{"formula": "CrWCl6", "sg": "Cm", "xc": "r²SCAN", "cohesive energy [eV/atom]": 3.64}